HSE06-D3(BJ)//r2SCAN+rVV10 with a ωB97M-V cluster correction run on (110) surface of germanium with every outermost atom terminated by a single hydrogen atom, etch step (*Ge)(*GeH)Ge(OH)2 + HF(g) → (*Ge)GeF(OH)2 + *GeH2 (HF breaking the Ge-Ge chain bond; once the site has reacted with 1 H2O), 1.36 nm² cell (remark: r2SCAN+rVV10 missed its lab check on barriers; a higher saddle may lie on the way) finished: intrinsic activation barrier (referenced to the adsorbed reactants) = 1.95 eV, TS energy relative to isolated reactants = 1.39 eV, energy barrier for the reverse reaction = 1.17 eV
TASK run on Al vacancy near the heterointerface of Al0.5Ga0.5N grown pseudomorphically on GaN(0001), 6.0 Å into the Al0.5Ga0.5N from interface 2, the N face, (000-1), of GaN against Al0.5Ga0.5N, at a site bonded to 4 N (remark: one site in one model; a metastable level in HSE06; the defect moves or rebonds away from this site; includes a wider rearrangement of the stack; not converged with the cell's size; the same calculation in HSE06 missed its lab check) finished: Fermi level position above the GaN VBM where the stable charge state changes between +3 and +2 = 0.35 eV
DFT (r2SCAN) run on Si3Ge:Tl (P-4m2, [Tl] = 7.5×10²⁰ cm⁻³, 6.25% of Ge sites), ordered alloy, periodic array of neutral dopants, at the undoped r2SCAN lattice, no spin-orbit coupling (remark: not checked against measurements) finished: E_C at 0.33 of ΓZ minus E_CBM (undoped host) = 0.189 eV, change in the conduction valley energy at 0.33 of the Γ→Z path relative to the band edge due to doping = 0.011 eV
HISS run on unbroken Hf-O bond near the interface between amorphous HfO2 and a single WSe2 layer, 2.4 Å into the amorphous HfO2 from interface 1, total charge 0, reaction: Hf-O + HF → Hf-F + H-O (remark: one path at one site in one model; not checked against measurements) finished: energy change from the isolated neutral site and gaseous HF to the initial state = -0.40 eV, transition-state energy relative to the isolated neutral site and gas-phase HF = 0.69 eV, final-state energy on the reaction path, measured from the unreacted neutral site and isolated HF = -0.70 eV